Calculated properties

Crystal	Symmetry	System	Theory	Calculated band-gap energy [eV]
Hf$_{2}$S$_{3}$Se	P3m1, no. 156	-	LDA	0.43
WTiO$_{4}$	Pmn2$_{1}$, no. 31	biaxially strained by +1% in the (001) plane	MS2	0.00